Simulation summary

1. amorphous SiO₂ surface with an OH density of 4.1 nm⁻², MoCl5 adsorbed on a full inhibitor layer of 1,2,4-triazole (bound by triazole + OH* → C2H2N3* + H2O; 3.4 per nm²), simulation cell cross-section 1.45 nm²: HSE06-D3(BJ)//r²SCAN+rVV10 (remark: not checked against measurements; one patch of a glass that a learned potential made; the slab has a lower form) molecular adsorption energy (negative if bound) -1.52 eV
2. bare TiN(100), MoO2Cl2 adsorbed on a full inhibitor layer of bis(dimethylamino)dimethylsilane (bound by SiMe2(NMe2)2 → SiC4H12N* + C2H6N*; 1.1 per nm²), less one molecule per cell,, 1.78 nm² cell: optB88-vdW//r²SCAN+rVV10 (remark: not checked against measurements; its electronic state is in doubt) molecular adsorption energy (negative if bound) -4.66 eV
3. clean (111) facet of Cu, 3-hexyne adsorbed, simulation cell cross-section 0.88 nm²: rev-vdW-DF2//r²SCAN+rVV10 (remark: this method missed its lab check on desorption) molecular adsorption energy (negative if bound) -1.41 eV
4. amorphous Al₂O₃ surface with an OH density of 7.2 nm⁻², bis(cyclopentadienyl)dihydridomolybdenum adsorbed on a full inhibitor layer of acetic acid (bound by AcOH + OH* → C2H3O2* + H2O; 5.4 per nm²), simulation cell cross-section 1.11 nm²: rev-vdW-DF2//r²SCAN+rVV10 (remark: not checked against measurements; one patch of a glass that a learned potential made; the reference layer relaxed to a lower form; the slab has a lower form) molecular adsorption energy (negative if bound) -0.54 eV
5. a-Si₃N₄ surface bearing 4.3 NH₂ groups and 4.3 NH groups per nm², (cyclopentadienyl)trimethoxohafnium adsorbed on a full inhibitor layer of acetylacetone (enol) (bound by Hacac + NH2* → C5H7O2* + NH3; 3.4 per nm²), simulation cell cross-section 1.16 nm²: ωB97M-V//r²SCAN+rVV10 (remark: not checked against measurements; one patch of a glass that a learned potential made; the slab has a lower form) molecular adsorption energy (negative if bound) -0.93 eV
6. clean (110) facet of Mo, MoCl5 adsorbed on a full inhibitor layer of trimethoxy(propyl)silane (bound by Si(nPr)(OMe)3 → SiC5H13O2* + CH2O* + ½ H2; 2.0 per nm²), less one molecule per cell,, simulation cell cross-section 1.54 nm²: rev-vdW-DF2//r²SCAN+rVV10 (remark: not checked against measurements; its electronic state is in doubt) molecular adsorption energy (negative if bound) -6.74 eV
7. clean (110) facet of W, tetraisopropoxohafnium adsorbed on a full inhibitor layer of acetic acid (bound by AcOH → C2H3O2* + ½ H2; 7.4 per nm²), less one molecule per cell,, simulation cell cross-section 1.48 nm²: r²SCAN+rVV10 (remark: not checked against measurements) molecular adsorption energy (negative if bound) -0.76 eV
8. 2×1 reconstruction of the Si₀.₅Ge₀.₅ (100) surface terminated with one chlorine per dimerized atom, AsH3 adsorbed, simulation cell cross-section 1.22 nm²: ωB97M-V//r²SCAN+rVV10 (remark: not checked against measurements; one random arrangement of the alloy) molecular adsorption energy (negative if bound) -0.17 eV
9. Si(100) (2×1) reconstructed surface with every dimer atom capped by one Cl, GeCl4 adsorbed, simulation cell cross-section 1.18 nm²: optB88-vdW//r²SCAN+rVV10 (remark: not checked against measurements) molecular adsorption energy (negative if bound) -0.40 eV
10. clean (0001) facet of Ru, RuO4 adsorbed on a full inhibitor layer of 1,3-dimethylimidazol-2-ylidene (bound by IMe → C5H7N2* + ½ H2; 3.8 per nm²), less one molecule per cell,, simulation cell cross-section 1.57 nm²: optB88-vdW//r²SCAN+rVV10 (remark: not checked against measurements) molecular adsorption energy (negative if bound) -4.33 eV
11. amorphous TiO₂ surface with an OH density of 4.1 nm⁻², HfCl4 adsorbed on a full inhibitor layer of bis(dimethylamino)dimethylsilane (bound by SiMe2(NMe2)2 + H* → SiC4H12N* + C2H7N; 2.0 per nm²), simulation cell cross-section 1.46 nm²: optB88-vdW//r²SCAN+rVV10 (remark: not checked against measurements; one patch of a glass that a learned potential made) molecular adsorption energy (negative if bound) -1.22 eV
12. amorphous HfO₂ surface with an OH density of 6.7 nm⁻², chlorotrimethylsilane adsorbed, simulation cell cross-section 1.19 nm²: optB88-vdW//r²SCAN+rVV10 (remark: not checked against measurements; one patch of a glass that a learned potential made) molecular adsorption energy (negative if bound) -0.94 eV
13. clean (111) facet of Pt, HfCl4 adsorbed on a full inhibitor layer of butanethiol (bound by BuSH → C4H9S* + ½ H2; 5.4 per nm²), less one molecule per cell,, simulation cell cross-section 1.67 nm²: r²SCAN+rVV10 (remark: not checked against measurements) molecular adsorption energy (negative if bound) -0.46 eV
14. Cu2O(100) with 5.6 bridging OH per nm² (a model of copper's native oxide), carrying the product of Ru(tmm)(CO)3 → Ru(tmm)(CO)2* + CO, H2 adsorbed, simulation cell cross-section 1.43 nm²: rev-vdW-DF2//r²SCAN+rVV10 (remark: not checked against measurements; the precursor's own reaction is doubtful) molecular adsorption energy (negative if bound) -0.08 eV